Crystal & Symmetry & Case & Theory & Remark & Result \\
\hline
Mo$_3$Te$_5$ & P$\bar{1}$ & - & r2SCAN+rVV10 & the magnetic order is undecided & largest atomic moment 0.16 μB; size of the spin polarisation at Fermi level 52 %; lead of parallel spins over the best other order 0.0 meV per magnetic atom \\
Sr$_2$Zn$_2$SiN$_4$ & P2$_1$/c & - & r2SCAN & - & energy of formation -0.85 eV per atom \\
Ta$_8$Mn$_7$In$_5$ & Pmmm & double counting: fixed, bands: pbesol, kelvin: 600 & PBEsol+DMFT at 600 K with a fixed double counting & - & magnetic ions' share of the states at the poorer edge of the gap by DMFT, taken as 0 if there is no gap or a wide band sets it 0.00 % \\
NiAs-type VTe & P63/mmc & - & r2SCAN+rVV10 & - & lead of parallel spins over the best other order -159 meV per magnetic atom \\
ThWN3 & Pnma & - & r2SCAN & - & energy of formation -1.32 eV per atom \\
BaSn$_2$AsN & P$\bar{1}$ & - & r2SCAN & - & net moment 0.00 μB per atom \\
Cs$_2$CuInCl$_6$(210) & Fm$\bar{3}$m & - & r2SCAN & - & surface energy 0.19 J/m² \\
Y$_3$BiO$_6$ & P$\bar{1}$ & - & r2SCAN+rVV10 & - & net moment 0.00 μB per atom \\
dibarium ferrite (Ba$_2$Fe$_2$O$_5$) & Ama2 & - & r2SCAN, by a search for non-collinear orders & - & net moment with spins free to turn 0.00 μB per formula unit \\
GdHBr(0001) & R$\bar{3}$m & - & r2SCAN+rVV10 & - & surface energy 0.12 J/m² \\
Na$_2$Cd$_2$OTe$_2$ & P$\bar{1}$ & non-spin-polarized & r2SCAN & - & volume 26.1 Å³ per atom \\
SnGe & C2/m & - & r2SCAN & - & bulk modulus 54 GPa \\